DFT results

Task: estimate the r²SCAN ΔSCF on r²SCAN+rVV10 geometries result for a C atom (bonded to 2 H and 2 C; 2.4 Å above the adsorbate-free surface's top heavy atom; one of 3 alike) of intact adsorbed HexSH on hydroxylated (1̄11) face of monoclinic-phase HfO₂ bearing 2.3 terminal and 2.3 bridging OH groups per square nanometer (coverage 0.76 per nm²) (remark: its lab check passed, but had no case like this).
Answer: E_B(C 1s) (adsorbate-free surface E_vac = 0, calibrated to one experimental line) 289.86 eV

Task: estimate the r²SCAN ΔSCF on r²SCAN+rVV10 geometries result for a C atom (bonded to 3 H and C; one of 2 alike) of intact adsorbed AlMe2(OiPr) on SiO₂(101) (α-cristobalite, single SiOH: 4.9 nm⁻²) (coverage 0.61 per nm²) (remark: its lab check passed, but had no case like this).
Answer: E_B(C 1s) (adsorbate-free surface E_vac = 0, calibrated to one experimental line) 290.04 eV

Q: What does r²SCAN ΔSCF on r²SCAN+rVV10 geometries give for a C atom (bonded to 3 H and C; one of 2 alike) of intact adsorbed SiH3(NEt2) on bare RuAl(110) surface (coverage 1.00 per nm²) (remark: its lab check passed, but had no case like this; at best metastable, as a reacted form is lower)?
A: The binding energy E_b of the carbon 1s level with respect to the Fermi energy after calibration to one experimental line is 284.88 eV.

Q: What does HSE06 ΔSCF on r²SCAN+rVV10 geometries give for a C atom (bonded to 3 H and O; one of 4 alike) of intact adsorbed Sn(OMe)4 on α-Al₂O₃ (0001) (hydroxylated, bridging OH: 15.3 nm⁻²) (coverage 0.73 per nm²) (remark: its lab check passed, but had no case like this)?
A: The E_B(C 1s) (adsorbate-free surface E_vac = 0, calibrated to one experimental line) is 290.57 eV.

Q: What does RPBE ΔSCF on r²SCAN+rVV10 geometries give for a C atom (in C4H10Al; bonded to 3 H and C; 3.9 Å above the adsorbate-free surface's top heavy atom) of reacted AlEt3 (split into C4H10Al (on Mo) and C2H5 (on Mo)) on bare Mo(110) (coverage 0.89 per nm²) (remark: its lab check passed, but had no case like this; other products may be lower)?
A: The binding energy E_b of the carbon 1s level with respect to the Fermi energy after calibration to one experimental line is 284.51 eV.

Task: estimate the PBEsol ΔSCF on r²SCAN+rVV10 geometries result for a C atom (bonded to 3 H and N; one of 4 alike) of intact adsorbed SiH2(NMe2)2 on bare Si(100) p(2×2) surface with tilted dimers (coverage 0.85 per nm²) (remark: its lab check passed, but had no case like this; partly dissociated, with a bond stretched by over 18%).
Answer: E_B(C 1s) (adsorbate-free surface E_vac = 0, calibrated to one experimental line) 291.02 eV

Q: What does r²SCAN ΔSCF on r²SCAN+rVV10 geometries give for a C atom (in CH3AlCl; bonded to 3 H and Al) of reacted AlMe2Cl (split into CH3AlCl (on O) and CH3 (on O)) on bare a-InGaZnO₄ surface (coverage 0.86 per nm²) (remark: its lab check passed, but had no case like this; one small patch, and a learned potential made the glass; other products may be lower)?
A: The E_B(C 1s) (adsorbate-free surface E_vac = 0, calibrated to one experimental line) is 289.38 eV.

Q: What does PBEsol ΔSCF on r²SCAN+rVV10 geometries give for a C atom (bonded to 3 H and Al, and to Ru of the surface; C-Al 2.11 Å, C-surface Ru 2.34 Å) of intact adsorbed AlMe3 on uncovered (0001) face of ruthenium (coverage 0.99 per nm²) (remark: its lab check passed, but had no case like this; at best metastable, as a reacted form is lower)?
A: The binding energy E_b of the carbon 1s level with respect to the Fermi energy after calibration to one experimental line is 284.03 eV.

Task: estimate the r²SCAN ΔSCF on r²SCAN+rVV10 geometries result for a C atom (bonded to 3 H and Pt; one of 3 alike) of gaseous trimethyl(methylcyclopentadienyl)platinum (Pt(MeCp)Me3) (isolated molecule) (remark: its lab check passed, but lacked some of these elements).
Answer: C 1s ionization potential (IP, relative to vacuum, aligned to one experimental line) 289.27 eV, carbon 1s core-electron binding energy shift (ΔCEBE) from C bonded to 4 H in gaseous CH₄ -1.57 eV, initial-state C 1s chemical shift referenced to C bonded to 4 H atoms in the free CH₄ molecule 0.10 eV and final-state component ΔE_final of the C 1s shift from C bonded to 4 H in CH₄ gas -1.67 eV

Task: estimate the r²SCAN ΔSCF on r²SCAN+rVV10 geometries result for a C atom (in CH3O3S, which has no bond to the surface; bonded to 3 H and S) of reacted MeSO3H (split into CH3O3S (with no bond to the surface) and H (on O)) on O/TiN(111) (1 ML in bulk-continuation N sites, 1/3 of the O present as OH) (coverage 1.08 per nm²) (remark: its lab check passed, but had no case like this; an idealized termination; other products may be lower; the hole is probably overscreened in this small cell; a charge-transfer final state, so the main line may lie higher).
Answer: binding energy E_b of the carbon 1s level with respect to the Fermi energy after calibration to one experimental line 286.59 eV

Q: What does r²SCAN ΔSCF on r²SCAN+rVV10 geometries give for a C atom (in C6H19N2Si, which has no bond to the surface; bonded to 3 H and Si; C-Si 1.85 Å) of reacted SiMe2(NMe2)2 (turned into C6H19N2Si (with H from the slab, with no bond to the surface)) on hydroxyl-covered anatase TiO₂(001) with a terminal OH density of 4.7 × 10¹⁴ cm⁻² (coverage 0.78 per nm²) (remark: its lab check passed, but had no case like this; the real surface's full reconstruction is left out; other products may be lower)?
A: The E_B(C 1s) (adsorbate-free surface E_vac = 0, calibrated to one experimental line) is 290.45 eV.

Task: estimate the r²SCAN ΔSCF on r²SCAN+rVV10 geometries result for a C atom (in C9H10O2Ru; bonded to 3 H and C) of reacted RuCpEt(CO)2 (inserted into a surface Si-N bond) on amorphous Si3N4 with 4.3 NH2 and 4.3 NH per nm² (coverage 0.86 per nm²) (remark: its lab check passed, but had no case like this; one small patch, and a learned potential made the glass; the surface is metastable, as it has a lower form; other products may be lower).
Answer: E_B(C 1s) (adsorbate-free surface E_vac = 0, calibrated to one experimental line) 288.29 eV